DFT results

Within r²SCAN, Zn on Al's site near the interface of amorphous Al2O3 on amorphous InGa3Zn2O8 (4.8 Å into the amorphous Al2O3 from interface 2, at a site bonded to 5 O, Fermi level at the VBM of amorphous InGa3Zn2O8, against hcp Zn and fcc Al) (remark: one site in one model; not checked against measurements) is found to have a formation energy of the defect with charge q = 0 of 5.52 eV and a formation energy of the defect with charge q = -1 of 6.05 eV.
extra O atom at an interstitial site near the amorphous HfO2/amorphous InGa3Zn2O8 interface (0.4 Å into the amorphous InGa3Zn2O8 from interface 2, bonded to 1 Ga + 1 Hf + 1 O at charge 0, bonded to 1 Ga + 2 Hf + 1 Zn at charge -2, Fermi level at the VBM of amorphous InGa3Zn2O8, against O2 molecules) was studied in HISS (remark: one site in one model; not checked against measurements), where its formation energy of the defect with charge q = 0 equals 0.51 eV, its formation energy of the defect with charge q = -1 equals 3.41 eV and its formation energy of the defect with charge q = -2 equals 5.51 eV.